First-principles data

LAK on r²SCAN geometries run on am-InGaZnO₄, Ga atom (bonded to 5 O at 1.88 to 2.00 Å), no defects, quench #6 (remark: such values missed their lab check; a learned potential made the glass) finished: quadrupole coupling C_Q of ⁷¹Ga = 16.6 MHz
harmonic transition-state theory on RPBE//rev-vdW-DF2 run on the reaction MoO(OH)I2* → MoO2I2* + H* on Mo(111) (remark: the barrier may be far too high, as the path may not begin at the reactant's lowest pose) finished: log10 of the forward rate constant in s⁻¹ (200 °C) = -3.9, log10 of the forward rate constant in s⁻¹ (300 °C) = -1.0, log10 of the forward rate constant in s⁻¹ (400 °C) = 1.0
DFT (r2SCAN) run on vacancy-compensated Sr-doped Pca2₁ Hf₀.₅Zr₀.₅O₂, Sr on 6.25% of cation sites and vacancies on 3.12% of O sites, Hf₁₅Zr₁₅Sr₂O₆₂ SQS (one configuration), (001) film, in-plane strain -2% biaxial, single domain, long axis labelled 1, polarization axis labelled 3 with its sense taken from the fluorite parent (remark: not checked against measurements) finished: piezoelectric constant e31 = -0.70 C/m², piezoelectric constant e32 = -1.92 C/m², piezoelectric constant e15 = -0.09 C/m², piezoelectric constant e24 = 0.62 C/m²
TASK on r²SCAN+rVV10 geometries run on 2H-MoS2 (P63/mmc) with P on 1% of the S sites (3.7×10²⁰ cm⁻³), bulk layered crystal, periodic array of neutral dopants, at the undoped r2SCAN+rVV10 lattice, no spin-orbit coupling (remark: the same calculation in HSE06 missed its lab check) finished: optical effective mass (undoped host with as many holes in jellium) = 0.753 m_e, unscreened plasma energy (undoped host with as many holes in jellium) = 0.822 eV
rev-vdW-DF2 run on Cl* on Al-terminated Al₃Ti(110) (* = surface-bound atom) (remark: this method missed its lab check) finished: adsorption energy (negative if bound) = -3.70 eV, formation energy (against HCl(g) and H2(g)) = -1.42 eV
LAK on r²SCAN geometries run on amorphous 3:1:1 indium-gallium-zinc oxide, O atom (bonded to 3 In and 1 Ga; 3.84 Å from the defect) at an O vacancy holding one H (charge +1; as H on metal; the missing O was bonded to 2 In and 2 Zn; nearest metals Zn at 2.0 Å, In at 2.1 Å, In at 2.4 Å, Zn at 2.6 Å and Zn at 3.1 Å) (remark: such values missed their lab check; a learned potential made the glass) finished: quadrupole coupling C_Q of ¹⁷O = 2.98 MHz
transition-state theory on r²SCAN-D4//PBE0-D3(BJ) run on the gas-phase reaction InMe2(OtBu) → InMe2(OH) + Me2C=CH2 (remark: not checked against measurements) finished: log10 of the high-pressure rate constant in s⁻¹ (200 °C) = -12.0, log10 of the high-pressure rate constant in s⁻¹ (300 °C) = -7.5, log10 of the high-pressure rate constant in s⁻¹ (400 °C) = -4.3
r²SCAN-D4/SMD//B3LYP-D4 with 12 explicit outer waters run on aqueous-phase reaction C₂H₄N₄ = C₂H₃N₄⁻ + H⁺, ligand, in any protonation state: 3-amino-1,2,4-triazole (remark: the method's mean absolute error on like measurements is 2.0 log units) finished: pKa at 25 °C = 9.7